DFT results

tetragonal CoNi$_2$Zn in I4/mmm, #139, (100) surface plane, 7.1 Å film / HSE12 (remark: doubtful: the cells may be in different spin or electronic states, so their differences needn't come from the stated change) / net spin moment: 0.9 μB per atom
CoPt5 in Cmmm, (010) surface, 5.8 Å film / r²SCAN / net spin moment: 0.6 μB per atom
orthorhombic ordered Co$_2$VSi$_{0.5}$Ge$_{1.5}$ in Amm2, #38 / r²SCAN / net spin moment: 0.6 μB per atom
Rb2Co2NiS4 in Fmmm, (110) surface, 7.3 Å film / r²SCAN / net spin moment: 0.4 μB per atom
orthorhombic Cu$_2$NiGeS$_4$ in Fmm2, #42 / optPBE-vdW (remark: doubtful) / net spin moment: 0.1 μB per atom
TaMo2C, (11-20) film, about 8 Å thick (on the ordered crystal's own axes), with Cr for the outermost Mo / HSE / net spin moment: 0.6 μB per atom
monoclinic YScMn$_2$CSi$_2$ in Cm, #8 / optB88-vdW / net spin moment: 0.2 μB per atom
monoclinic HoH$_2$O$_2$Cl in P2$_1$/m, #11 / PBEsol+SOC / net spin moment: 0.6 μB per atom
monoclinic Ti$_2$NbCo$_4$Ag in P2/m, #10 / GGA-PBEsol / net spin moment: 0.2 μB per atom
tetragonal Ta$_3$Mo$_2$Fe in P4/mmm, #123, (110) surface plane, 6.7 Å film / GGA-PBEsol / net spin moment: 0.1 μB per atom
rhombohedral MnFe$_3$Ni in R3m, #160, (11$\bar{2}$0) surface plane, 6.1 Å film / r²SCAN / net spin moment: 2.6 μB per atom
tetragonal U$_2$Fe$_2$Sn in P4/mbm, #127, (100) surface plane, 3.6 Å film / vdW-DF-cx+SOC / net spin moment: 0.6 μB per atom